Ti6Mo2Cu3Ni (#107); DFT (LDA); density of states within about 0.4 eV of the Fermi energy: 1.120 states/eV per atom
RbK3Po2 (P-4m2); r2SCAN+D3(BJ)-ATM; ΔH_f: -1.09 eV per atom
Pb3Zr2SnO9 (P3m1); DFT-HSE06; mean atomic volume: 14.3 A^3/atom
TiZnAl2 (I4/mmm); DFT-r2SCAN; in-plane ρλ product: 9.534 10⁻¹⁶ Ω m²; bulk resistivity × MFP, c direction: 9.335 10⁻¹⁶ Ω m²
CsPSO2 (#71); DFT-PBEsol (remark: doubtful: the cell and its end members may not have kept one structure); ΔH_mix relative to CsPS3 (Immm) and CsPO3 (Immm): 71.31 meV atom⁻¹
K3AuI2 (#139); r2SCAN+D3(BJ) (remark: without LO-TO splitting); highest optical phonon frequency at Γ: 129 cm^-1
TiTaNbAl (#216); AM05; density of states within about 0.2 eV of the Fermi energy: 0.872 states/eV per atom; average Fermi velocity: 2.992 10⁵ m/s
BaTa2O6 (P-31m), +1.5% biaxial strain in the (11-20) plane; DFT-r2SCAN; static ε_r: 16.1; vs measured: BaTa2O6 (phase not stated): static permittivity = 22 (film, sputtered)